Simulation summary

C15 CaAl2 in Fd-3m by phonons alone in r²SCAN, at 300 K => r2SCAN electron mean free path at room temperature, including any spin-orbit correction 12.0 nm, ρ_ph(300 K) from r2SCAN with any SOC correction 10.13 μΩ-cm
ScZr4C4O in R3m, rhombohedral by phonons alone in r²SCAN, at 300 K => r2SCAN electron mean free path at room temperature, including any spin-orbit correction 8.8 nm, phonon contribution to the electrical resistivity at room temperature 36.00 μΩ-cm
Co4Be17Al3 in P-4m2 by phonons alone in r²SCAN, at 300 K => r2SCAN electron mean free path at room temperature, including any spin-orbit correction 12.3 nm, phonon contribution to the electrical resistivity at room temperature 27.62 μΩ-cm